First-principles data

Crystal; Space group; Case; Functional; Remark; Result
Ti3WN2; Imma; -; HSE; -; near-Fermi-level density of states (DOS, window half-width ≈ 0.4 eV) 0.463 states/eV per atom
PbHgAg2S2TeSe; P1, #1; -; MACE-MPA-0 (machine-learned potential); without LO-TO splitting; highest Γ-point phonon frequency 244 cm⁻¹
AlIn3As2P2; Fmm2, #42; -; r²SCAN; -; incompressibility 68 GPa
magnesium gallium selenide (MgGa2Se4); P-42m, #111; -; SCAN+rVV10; -; V/N 25.0 A^3/atom
Y2Ga2Al3As7; R3m; -; PET-MAD-S 1.6 (machine-learned potential); -; V/N 25.8 A^3/atom
Ag2GeS3; Cc, #9; under biaxial strain of +0.5% in the (010) plane; r²SCAN; -; "strain energy Es 0.256 meV atom⁻¹; average in-plane stress (tensile positive) 0.372 GPa"
Co2NiIn2; R3m; on the lattice of Co2NiAl2; r²SCAN; -; "near-Fermi-level density of states (DOS, window half-width ≈ 0.2 eV) 0.791 states/eV per atom; near-EF spin polarization -54.86 %; maximum spin magnetic moment on a single atom 1.443 μB"
InAlCaO4; P21/m, #11; -; r²SCAN; -; static k value 12.4
Mg2PtSi; P63/mmc; on the lattice of Mg2PtAl; GGA-PBEsol; -; electron-phonon resistivity at 300 K 16.3 micro-ohm cm
BaK2S2; I4/mmm, #139; -; PET-OMat-S (machine-learned potential); -; heat of formation -1.15 eV/atom
Rb2MnF4; I4/mmm; -; AM05; "not the ground state; without LO-TO splitting"; highest Γ-point phonon frequency 347 cm⁻¹
CdPb4TeSe4; I4/m, #87; -; PET-MAD-S 1.6 (machine-learned potential); -; "single-crystal elastic constant C44 10.35 GPa; ω_max(Γ) of the simulation cell 130.9 cm⁻¹; Poisson's ratio (Hill) 0.311; longitudinal wave velocity of the polycrystalline aggregate 2.970 km s⁻¹; polycrystalline shear wave velocity 1.555 km s⁻¹; elastic Debye temperature θD 167.8 K"